Calculated properties

bare Rh(111) slab, Cl atom (bonded to 3 Rh of the surface) of the adsorbed product of the step TaCl5 → TaCl4* + Cl*, surface coverage 1.01 nm⁻²
functional: PBEsol ΔSCF on r2SCAN+rVV10 geometries
remark: its lab check passed, but had no case like this; the product may have lower forms
Cl 2p3/2 core-level binding energy relative to EF (calibrated against one experimental peak): 198.66 eV

bare Ta(110) slab, Cl atom (bonded to 3 Ta of the surface; one of 2 alike) of reacted SiHCl3 (split into ClSi (on Ta), H (on Ta) and 2 × Cl (on Ta)), surface coverage 0.81 nm⁻²
functional: r2SCAN ΔSCF on r2SCAN+rVV10 geometries
remark: its lab check passed, but had no case like this; other products may be lower
Cl 2p3/2 core-level binding energy relative to EF (calibrated against one experimental peak): 199.63 eV